First-principles data

Formula & Space group & Case & Theory & Remark & Isotropic ⁶⁹Ga hyperfine coupling a [MHz] & Axial ⁶⁹Ga hyperfine coupling b (A∥ = a + 2b) [MHz] \\
\hline
wurtzite gallium(III) nitride & - & N$_\text{i}$-Fe$_\text{Ga}$, charge +2, spin 2, about C1 symmetry, nucleus: Ga with 4 N at 1.93 to 1.97 Å, 3.19 Å from the atom with the most spin & PBEsol on HSE06 geometries & may be spin-contaminated; the isotropic part lacks core polarization & 11.9 & 1.35 \\
4H-silicon carbide & - & v$_\text{C}$-Ga$_\text{Si}$, 4H polytype, charge 0, spin 1/2, on the hexagonal site of Si and the quasi-cubic site of C, about Cs symmetry, nucleus: Ga with 3 C at 1.98 to 2.00 Å, part of the defect, 3.11 Å from the atom with the most spin & r²SCAN on HSE06 geometries & rough, as it's sensitive to the k-mesh; the isotropic part lacks core polarization; in a test radical the isotropic part was over 25% off the all-electron value & -46.7 & -3.80 \\
beta-Ga2O3 & C2/m & Br on O's site, charge +2, spin 1/2, on the O site with 3 Ga at a mean 1.91 Å, about C1 symmetry, nucleus: Ga with 6 O at 1.92 to 2.16 Å, 2.16 Å from the atom with the most spin & HSE06 & this charge is never the stable one; the isotropic part lacks core polarization & -45.6 & 2.06 \\
zinc-blende GaAs & F-43m & interstitial Ti, charge +1, spin 3/2, about Td symmetry, nucleus: Ga with 4 As at 2.45 to 2.46 Å, 8.39 Å from the atom with the most spin, mean of 24 alike & HSE06 & the isotropic part lacks core polarization & 1.58 & 0.10 \\
alpha-Al2O3 & R-3c & Ga on Al's site next to N on O's site, charge +2, spin 1/2, about C1 symmetry, nucleus: Ga with 5 O at 1.82 to 2.13 Å, part of the defect, 2.64 Å from the atom with the most spin & DD-PBE0 on HSE06 geometries & the isotropic part lacks core polarization & -45.3 & 2.00 \\
zinc-blende gallium(III) phosphide & - & v$_\text{P}$-Te$_\text{P}$, charge +1, spin 1/2, about C1 symmetry, nucleus: Ga with 3 P at 2.37 to 2.38 Å, with the most spin & DD-PBE0 on HSE06 geometries & this charge is never the stable one; the isotropic part lacks core polarization & 1546 & 68.7 \\
rutile titania & - & H$_\text{i}$-Ga$_\text{Ti}$, charge -1, spin 1/2, about C1 symmetry, nucleus: Ga with 6 O at 1.94 to 2.03 Å, part of the defect, 3.5 Å from the atom with the most spin & HSE06 & the isotropic part lacks core polarization & 1.88 & 0.30 \\